PBE gives AlIn₂N₅Sc₂ (C2/m) (uniaxial strain ∥ [010]: +1.5%, transverse dimensions constant) (remark: doubtful) a hole effective mass (harmonic mean over directions) of 0.750 m_e.

PBEsol gives Ca2BiTaO6 (Pmm2) (remark: doubtful) a hole effective mass (harmonic mean over directions) of 1.099 m_e.

vdW-DF-cx predicts that Pb3AsPO8 (R3m) (remark: doubtful) has a hole effective mass (harmonic mean over directions) of 1.843 m_e.

PBE gives BaHf₂O₆Sr (Pmm2) (ε_biax = +2% in the (100) plane) (remark: doubtful) a hole effective mass (harmonic mean over directions) of 1.558 m_e.